With HISS, we obtain for silver at the copper position (Ag(Cu)) in calcium nickel copper boride (CaNi3CuB) in P6/mmm (1 out of 6) an electronic density of states near the Fermi level (within about 0.4 eV) of 0.221 states/eV per atom.
Calculations on ordered Cu2Si0.5Ge0.5Se3 in Cm with MACE-MPA-0 (machine-learned potential) yield a polycrystalline transverse sound velocity of 1.994 km s⁻¹ and a Debye temperature ΘD from the average sound velocity of 238.2 K.
With HSE, we obtain for the Sc-Pd-Pb compound Sc2Pd2Pb in P4/mbm an E_form of -0.9 eV/atom.
With SOGGA, we obtain for the (11-20) surface of Y2ScN3 in P-3m1 (10.0 Å film) a computed lowest direct bandgap of 0.732 eV.
Calculations on Mg3BeTe4 in P-43m with r²SCAN yield an average volume per atom of 31 A^3/atom.
With GGA-PBEsol, we obtain for carbon at the nitrogen position (C(N)) (site 3 of 3) in hafnium niobium nitride (Hf5NbN6) in P-6m2 (1 out of 24) a ΔE_sub of 1.4 eV.
Calculations on the Sr-Pd-Ag compound SrPdAg4 in F-43m with optB88-vdW (remark: doubtful: the average over energy may be far from the value at the Fermi level itself, and can even change the other way) yield an electronic density of states near the Fermi level (within about 0.4 eV) of 0.293 states/eV per atom.
With GGA-PBEsol, we obtain for a neutral vacancy on the zirconium sublattice (V(Zr)) (14-fold site) in Zr-Mn-Sn compound Zr6MnSn2 in P-62m (27-site supercell) an electronic density of states near the Fermi level (within about 0.4 eV) of 1.006 states/eV per atom.
With LDA, we obtain for the La-Ir-Zn compound LaIrZn in P-6m2 (remark: doubtful: it includes the strain energy of another functional's geometry) an E_form of -0.5 eV/atom.
With GGA-PBEsol, we obtain for ordered Ba0.5Sr0.5MnF6 in R-3m a GH of 25.69 GPa, a Hill-averaged Young's modulus of 67.51 GPa, an elastic constant C11 of 89.29 GPa, an elastic constant C12 of 46.23 GPa, an elastic constant C13 of 35.84 GPa and an elastic constant C33 of 134.4 GPa.
Calculations on Ba2SrRuSb2O6 in P-3m1 with MACE-MPA-0 (machine-learned potential) yield an E_form of -1.7 eV/atom.
Calculations on a 2D sheet of PtTa2S2Se4 in C2/m (2 monolayers) with r2SCAN+D3(BJ) yield a cleavage energy Ecl of 0.5 J/m2.